DFT results

Formula  Space group  Functional  Plasma energy [eV]  RMS Fermi velocity [×10⁵ m/s]  Product of electrical resistivity ρ and carrier mean free path λ [×10⁻¹⁶ Ω m²]  Plasma frequency along the direction where it is lowest [eV]  ħω_p (max) [eV]  ρ × λ (best axis) [×10⁻¹⁶ Ω m²]
Ca2IrIn8  #123  r2SCAN  4.68  7.36  17.6  3.78  5.07  15.4